| Formula | Space group | Functional | Result |
|---|---|---|---|
| Fe2LaSi2Y | P4mm | DFT (r2SCAN) | average spin moment m_s per Fe site including the moments it induces 1.35 μB |
| α-GeTe | R3m | HSE06 with spin–orbit coupling | relaxation-time-normalized electrical conductivity of the undoped crystal parallel to the a axis at room temperature 2.9e-05 ×10¹⁸ per Ω m s; relaxation-time-normalized electrical conductivity of the undoped crystal parallel to the a axis at 600 K 0.033 ×10¹⁸ per Ω m s; relaxation-time-normalized electrical conductivity of the undoped crystal parallel to the a axis at 900 K 0.52 ×10¹⁸ per Ω m s; intrinsic c-axis conductivity per unit relaxation time (σ_c/τ) at room temperature 4.8e-05 ×10¹⁸ per Ω m s; intrinsic c-axis conductivity per unit relaxation time (σ_c/τ) at T = 600 K 0.039 ×10¹⁸ per Ω m s; intrinsic c-axis conductivity per unit relaxation time (σ_c/τ) at T = 900 K 0.49 ×10¹⁸ per Ω m s |